Simulation summary

* gaseous Si(SiH3)F3, name: trifluoro(silyl)silane: binary-encounter-Bethe (BEB) theory on G0W0 levels//ωB97X-D3(BJ) (remark: not checked against measurements) total cross section for ionization by electron impact at 200 eV 8.17 Å², total cross section for ionization by electron impact at 500 eV 5.09 Å², total cross section for ionization by electron impact at 1000 eV 3.16 Å²
* gaseous ZrF2(OH)2, name: difluorodihydroxozirconium: binary-encounter-Bethe (BEB) theory on G0W0 levels//ωB97X-D3(BJ) (remark: not checked against measurements) total cross section for ionization by electron impact at 200 eV 9.22 Å², total cross section for ionization by electron impact at 500 eV 5.90 Å², total cross section for ionization by electron impact at 1000 eV 3.71 Å²